{"compound": "the gas-phase dissociation AuF3 → AuF2 + F", "method": "CCSD(T)//ωB97X-D3(BJ)", "remark": "not checked against measurements", "bond dissociation energy at 0 K [eV]": 1.90}
{"compound": "gas-phase dissociation SnH2Me → SnHMe + H", "method": "PBE0-D3(BJ)//ωB97X-D3(BJ)", "remark": "not checked against measurements", "bond dissociation energy at 0 K [eV]": 2.00}
{"compound": "gas-phase dissociation SbHMe → SbMe + H", "method": "PBE0-D3(BJ)//ωB97X-D3(BJ)", "remark": "not checked against measurements", "bond dissociation energy at 0 K [eV]": 2.56}
{"compound": "reaction SnFBr3(g) → SnFBr2(g) + Br(g)", "method": "PBE0-D3(BJ)//ωB97X-D3(BJ)", "remark": "not checked against measurements", "bond dissociation energy at 0 K [eV]": 2.94}
{"compound": "gas-phase dissociation GaMe3(OH2) → GaMe3 + H2O", "method": "CCSD(T)//ωB97X-D3(BJ)", "remark": "not checked against measurements", "bond dissociation energy at 0 K [eV]": 0.39}
{"compound": "the gas-phase dissociation LaCl3(SMe2) → LaCl3 + Me2S", "method": "PBE0-D3(BJ)//ωB97X-D3(BJ)", "remark": "not checked against measurements", "bond dissociation energy at 0 K [eV]": 1.11}
{"compound": "gas-phase dissociation HfCp2F → HfCpF + Cp", "method": "ωB97M-V//ωB97X-D3(BJ)", "remark": "not checked against measurements; spin-contaminated", "bond dissociation energy at 0 K [eV]": 4.46}
{"compound": "gas-phase dissociation BHEt → BH + C2H5", "method": "B2GP-PLYP-D3(BJ)//ωB97X-D3(BJ)", "remark": "not checked against measurements", "bond dissociation energy at 0 K [eV]": 3.49}
{"compound": "reaction NHF2(g) → NF2(g) + H(g)", "method": "r²SCAN-D4//ωB97X-D3(BJ)", "remark": "not checked against measurements", "bond dissociation energy at 0 K [eV]": 2.85}
{"compound": "the gas-phase dissociation [CuCl]2 → CuCl + CuCl", "method": "r²SCAN-D4//ωB97X-D3(BJ)", "remark": "not checked against measurements", "bond dissociation energy at 0 K [eV]": 2.38}
{"compound": "reaction Si(CF3)Cl2(g) → Si(CF3)Cl(g) + Cl(g)", "method": "CCSD(T)//ωB97X-D3(BJ)", "remark": "not checked against measurements", "bond dissociation energy at 0 K [eV]": 3.16}
{"compound": "gas-phase dissociation n-C6H14 → CH3CH2CHCH2CH2CH3 + H", "system": "parent molecule: hexane", "method": "PBE0-D3(BJ)//ωB97X-D3(BJ)", "remark": "not checked against measurements", "bond dissociation energy at 0 K [eV]": 4.00}